Simulation summary

When the (11-20) surface of MgZn2Te3 (P3m1) (8.9 Å film) is calculated with DFT (PBE), the specific surface energy is 0.24 J/m^2.